Simulation summary

Compound & Space group & Case & Method & Remark & Result \\
\hline
KNaSn2Cl6 & R3 & neutral Na-on-Sn antisite (3-fold site), 30-atom cell & HSE06 & - & computed largest spacing between adjacent energy levels near the Fermi level 2.518 eV; computed energy of the lowest unoccupied state relative to the highest occupied state 0.000 eV \\
NiAl$_2$ & I4/mmm & - & mBEEF & - & DOS near E$_F$ (about ±0.2 eV) 0.379 states/eV per atom \\
Cs₂AgIrCl₆ (cesium silver iridium chloride) & Fm-3m, no. 225 & (110) face, film thickness 10.7 Å & r2SCAN & - & conduction band minimum below the vacuum level 5.2 eV \\
alpha-BaZrP2O8 & C2/m & N substituting for O (site 3 of 3), 1 in 24 & r2SCAN+D3(BJ) & - & net μ$_{spin}$ per cell 1 μB; maximum site-projected spin moment 0.558 μB \\
AuBiO$_2$ & - & film, in (001) orientation,, about 12 Å thick (on the ordered crystal's own axes) & MGGAC & - & computed direct gap E$_g$,dir 2.106 eV \\
(10$\bar{1}$0)-oriented Au$_3$Cu$_2$Zn$_3$ surface & P$\bar{6}$2m & 12.1 Å film & PET-OMat-S (machine-learned potential) & - & E$_{surf}$ 0.9 J/m² \\
rock-salt AlN & - & substitutional silver impurity at the aluminum site, 1 in 27 & r2SCAN & - & energy of substitution 8.5 eV \\
HfSeH$_2$ & R$\bar{3}$m & neutral hydrogen monovacancy (10-fold site), 32-atom cell & r2SCAN+D3(BJ) & - & computed energy of the lowest unoccupied state relative to the highest occupied state 0.000 eV; computed largest spacing between adjacent energy levels near the Fermi level 0.203 eV \\
Ba$_3$Fe$_2$O$_5$Te & P4/mmm & neutral oxygen monovacancy (site 1 of 2), 33-atom cell, from the pure elements & r2SCAN & not the ground state & defect formation energy 3.3 eV \\
Mg$_2$CuAlSe$_4$ & I$\bar{4}$2m & substitutional zinc impurity at the magnesium site, 1 in 8 & PET-MAD-S 1.6 (machine-learned potential) & - & energy of substitution 1.2 eV \\
Sr4S3 & R-3m & (10-11) surface, 10.9 Å film & HSE06 & - & computed band gap 0.0 eV \\
MnRhIrSi & F$\bar{4}$3m & - & r2SCAN+rVV10 & - & DOS near E$_F$ (about ±0.4 eV) 0.259 states/eV per atom; spin polarisation near the Fermi level 63.89 %; maximum site-projected spin moment 3.863 μB \\